DFT results

With HSE06-D3(BJ)//r2SCAN+rVV10, we obtain for the reaction Hf(OiPr)3* + F* + iPrOH(g) → Hf(OiPr)4* + HF(g) at a top Hf atom (originally bonded to 6 F; already out on the surface, 6.3 Å from its lattice site) on surface-fluorinated monoclinic HfO$_2$(-111) (F coverage: 18.3 atoms/nm²) (surface: rebuilt, cell area: 1.31 nm²) (remark: not checked against measurements; includes a rearrangement of the surface; the surface has many rebuilt forms, and lower ones may exist; the surface is metastable, as it has a lower form) a ΔE$_{uptake}$ of the ligand of 0.07 eV.